According to DFT-r2SCAN, CsRbMgH4 in Cmcm has a directionally averaged hole effective mass (harmonic mean) of 1.278 m_0, a Hill-averaged shear modulus G$_H$ of 12.49 GPa, a Hill Young's modulus E$_H$ of 30.59 GPa, a ν$_{VRH}$ of 0.224 and a longitudinal sound speed in the polycrystalline material of 3.339 km/s.

According to DFT (LDA), orthorhombic AgClH$_2$O in Pmma (-2% biaxial strain in the (001) plane) (remark: doubtful) has a directionally averaged hole effective mass (harmonic mean) of 1.089 m_0.

According to DFT-r2SCAN, CaRhSe3 in Cmcm (+1% biaxial strain in the (001) plane) has a longest Rh bond length in the first coordination shell of 2.528 Å and an ε$_⊥$ (normal to the (001) plane) of -0.778 %.

At the DFT-PBEsol level, rhombohedral CrNTi$_2$ in R3m shows a formation energy of -0.81 eV atom⁻¹.

At the DFT-HSE06 level, trigonal Cs3ErV2O8 in #164 shows a highest spin magnetic moment among all atomic sites of 2.959 μ_B.

At the DFT-PBEsol level, cubic Hg$_3$Sb$_4$Sc$_2$ in P-43m (+2.4% uniaxial strain along [110]) shows a V/N of 31.1 Å3/atom.

At the DFT (LDA) level, trigonal Br$_6$CaRbSb in P-31m (remark: doubtful: it includes the strain energy of another functional's geometry) shows a formation energy of -1.56 eV atom⁻¹.

At the MS-B86bl level, Sc2Rh4ZnIn in R-3m (remark: doubtful: it includes the strain energy of another functional's geometry) shows a formation energy of -0.80 eV atom⁻¹.

According to DFT (LDA), monoclinic C$_4$Te$_6$ in P2$_1$/c (at 4 GPa) has a V/N of 21.3 Å3/atom.

Experiment gives CTi (Fm-3m) a Poisson's ratio of 0.182 (rock salt), a longitudinal speed of sound of 10.03 km/s (298 K), a transverse speed of sound of 6.1 km/s (ceramic, 96% dense, pulse-echo ultrasonic) and a Debye temperature of 845 K (calorimetric, per gram-atom of alloy, low-temperature heat capacity). According to BLYP, rock salt CTi has a ν$_{VRH}$ of 0.208, a longitudinal sound speed in the polycrystalline material of 9.797 km/s, an aggregate shear-wave velocity V$_S$ of 5.948 km/s and an elastic Debye temperature θ$_D$ of 890.9 K.

According to DFT-r2SCAN, CGeSi3 in C2/m (at 16 GPa) has a density of states within about 0.2 eV of the Fermi energy of 0.205 states/eV per atom.

According to DFT-PBEsol, Fr4Mg2Se3S in Cm has a V/N of 36.6 Å3/atom.

At the HISS level, Co5Al4Ge in P4/mmm shows a calculated bandgap of 0.00 eV.

At the PET-OMat-S (machine-learned potential) level, Ti2MnFe in Pm-3m shows a formation energy of -0.37 eV atom⁻¹.

According to HSE06+D3(BJ), triclinic C$_4$N$_5$Se$_3$ in P-1 has a V/N of 14.4 Å3/atom.

According to PET-OMat-S (machine-learned potential), tetragonal InTa$_2$ in I4/mmm has an elastic stiffness constant C$_{44}$ of 100.1 GPa and a ν$_{VRH}$ of 0.291.